rev-vdW-DF2 run on 6-atom Co cluster on hydroxylated monoclinic HfO2(-111), with 2.3 terminal OH and 2.3 bridging OH per nm², most favorable adsorption geometry found, cluster unreacted with the surface (remark: the same calculation in r2SCAN+rVV10 missed its lab check; rests on an intact structure that is metastable against reacting with the surface) finished: energy gain per atom on clustering of isolated adatoms (positive if clustering is favorable) = 0.90 eV, adatom detachment energy (one atom, final state an isolated adatom) = 1.18 eV, formation energy per atom relative to the bulk metal = 1.86 eV, E_bind per atom, free-atom reference (positive = stable) = 3.31 eV, energy cost of dividing into two surface-bound clusters with 4 and 2 atoms = 1.81 eV, energy cost of dividing into two surface-bound clusters with 3 and 3 atoms = 1.61 eV
rev-vdW-DF2 run on 3-atom bismuth nucleus on the clean InP(110) surface, most favorable adsorption geometry found, cluster unreacted with the surface (remark: the same calculation in r2SCAN+rVV10 missed its lab check) finished: energy gain per atom on clustering of isolated adatoms (positive if clustering is favorable) = 0.43 eV, adatom detachment energy (one atom, final state an isolated adatom) = 0.80 eV, E_bind per atom, free-atom reference (positive = stable) = 2.54 eV